Task: estimate the r²SCAN result for the tetragonal Sr2SbBr (1 0 0) surface (#141) (t_film = 9.7 Å).
Answer: electron affinity χ 2.03 eV

Q: What does r²SCAN give for monoclinic Rb2AcLaS4 (#10)?
A: The cell parameter a is 7.601 Å, the cell parameter along the b axis is 4.388 Å and the unit-cell parameter c is 8.082 Å.

Task: estimate the GGA-PBEsol result for orthorhombic Ru3Rh (#44).
Answer: density of states N(E) averaged over approximately E_F ± 0.2 eV 0.876 states/eV per atom, Fermi velocity averaged over the Fermi surface 5.252 10⁵ m/s, VRH shear modulus G 185.9 GPa, aggregate Young's modulus Y (VRH) 470.8 GPa, VRH Poisson's ratio 0.267 and speed of sound (longitudinal, polycrystalline) 6.801 km s⁻¹

Task: estimate the HSE03 result for the (001) surface of Cr2TeO6 (P42/mnm) (4.6 Å film).
Answer: calculated bandgap 2.33 eV

Q: What does r²SCAN give for a substitutional Hf impurity at the Ti site in tetragonal TiTa4Mo5 (#123) (1-in-4 replacement)?
A: The density of states N(E) averaged over approximately E_F ± 0.4 eV is 0.932 states/eV per atom.

Task: estimate the r²SCAN+SOC result for the tetragonal PdAuAgIn (1 0 0) surface (#119) (t_film = 4.2 Å) (remark: doubtful: it includes the strain energy of another functional's geometry).
Answer: surface energy σ 1.03 J/m²

Q: What does r²SCAN give for an ultrathin sheet of trigonal H2Cd2O3 (#164) (2 ML)?
A: The valence band maximum below the vacuum level is 3.99 eV.

Q: What does BEEF-vdW give for V substituting for Sb in famatinite Cu3SbS4 (I-42m) (1 in 4) (remark: doubtful: the average over energy may be far from the value at the Fermi level itself, and can even change the other way)?
A: The density of states N(E) averaged over approximately E_F ± 0.4 eV is 0.335 states/eV per atom.